Calculated properties

HSE06 gives Ti₂PoO₆ (C2/c, no. 15) a calculated band gap of 3.05 eV.
HSE06 gives GeMoN₂S (P3m1, no. 156) a calculated band gap of 1.94 eV.
HSE06 gives RbTaO3 (R3m) a calculated band gap of 3.89 eV.
r²SCAN predicts that CsCuS₂ (Cmcm, no. 63) has a calculated band gap of 1.14 eV.
G0W0 with spin-orbit coupling predicts that rutile HfO₂ (P4₂/mnm, no. 136) has a calculated band gap of 6.23 eV. As measured, HfO2 (phase not stated) has a band gap of 5.78 eV.
r²SCAN+rVV10 predicts that TaOCl₃ (P2₁/m, no. 11) has a calculated band gap of 3.59 eV.
r²SCAN predicts that spinel V₃O₄ has a calculated band gap of 0.41 eV.
HSE06 gives K2LiAsO4 (P21) a calculated band gap of 5.77 eV.
TASK gives GaN (P4₂/mnm, no. 136) a calculated band gap of 3.06 eV. Measurements on GaN (hexagonal, P63mc) find a band gap of 3.4 eV.
r²SCAN gives Y₃RhO (Cmcm, no. 63) a calculated band gap of 0.00 eV.
HSE06 gives Ba₃P₂S₈ (P2₁/c, no. 14) a calculated band gap of 3.22 eV.
HSE06 gives Li₂Ra₂(SO₄)₃ (P2₁3, no. 198) a calculated band gap of 7.30 eV.